First-principles data

Task: estimate the r2SCAN result for LiBC3 in Fmmm, No. 69.
Answer: net magnetization 0.00 Bohr magnetons per atom

Task: estimate the PBE result for calcium difluoride (CaF2) in P63/mmc, No. 194.
Answer: net magnetization 0.00 Bohr magnetons per atom

Task: estimate the r2SCAN result for PbBiAs2 in R3m, No. 160.
Answer: net magnetization 0.00 Bohr magnetons per atom

Q: What does r²SCAN+rVV10 give for LiCu3HfS4 in R3m?
A: The net magnetization is 0.00 Bohr magnetons per atom.

Q: What does PBE give for V2BAs in R-3m, No. 166?
A: The net magnetization is 0.00 Bohr magnetons per atom.

Task: estimate the PBE result for Zr4TaGa2C3 in R3m, No. 160.
Answer: net magnetization 0.00 Bohr magnetons per atom

Task: estimate the r2SCAN result for CaRhF7 in P-1, No. 2 (remark: the magnetic order is undecided).
Answer: net magnetization 0.22 Bohr magnetons per atom

Q: What does r²SCAN+rVV10 give for K2Al2Ti3O10 in C2/m?
A: The net magnetization is 0.00 Bohr magnetons per atom.

Q: What does r2SCAN give for KCuCoO3 in C2/c, No. 15?
A: The net magnetization is 0.00 Bohr magnetons per atom.

Task: estimate the r²SCAN+rVV10 result for Cr2F5 in C2/c.
Answer: net magnetization 0.00 Bohr magnetons per atom

Task: estimate the r2SCAN result for CaMgSi in P63/mmc.
Answer: net magnetization 0.00 Bohr magnetons per atom

Q: What does PBE give for Li8Al4As in R3m, No. 160?
A: The net magnetization is 0.00 Bohr magnetons per atom.

Q: What does r2SCAN give for CuCo2S3 in C2221, No. 20?
A: The net magnetization is 0.00 Bohr magnetons per atom.

Task: estimate the r2SCAN result for germanium (Ge) in P-6m2, No. 187.
Answer: net magnetization 0.05 Bohr magnetons per atom

Task: estimate the r²SCAN+D4 result for (SBrF2)(AsF6) in P1, No. 1.
Answer: net magnetization 0.00 Bohr magnetons per atom

Task: estimate the r²SCAN+U+rVV10 result for LiTi2Cl6 in P-1, No. 2 (remark: the magnetic order is undecided).
Answer: net magnetization 0.33 Bohr magnetons per atom

Task: estimate the r2SCAN result for Pt3Ge in I4/mcm, No. 140.
Answer: net magnetization 0.00 Bohr magnetons per atom

Task: estimate the r2SCAN result for Cs2BiPaO6 in Fm-3m, No. 225.
Answer: net magnetization 0.00 Bohr magnetons per atom

Task: estimate the PBE result for Tb2PdAl3 in R-3m, No. 166 (remark: 4f moments left out).
Answer: net magnetization 0.00 Bohr magnetons per atom

Q: What does r2SCAN give for HfOsGe in P-62m, No. 189?
A: The net magnetization is 0.00 Bohr magnetons per atom.

Task: estimate the r²SCAN+rVV10 result for Cs2AgTeBr6 in I4/mmm, No. 139.
Answer: net magnetization 0.00 Bohr magnetons per atom

Task: estimate the r2SCAN result for BaAg2Hg2S4 in P4/nbm, No. 125.
Answer: net magnetization 0.00 Bohr magnetons per atom

Task: estimate the r2SCAN result for PaTaO5 in Pma2, No. 28.
Answer: net magnetization 0.00 Bohr magnetons per atom

Q: What does r²SCAN+U give for Na2CrReO6 in C2/m, No. 12?
A: The net magnetization is 0.00 Bohr magnetons per atom.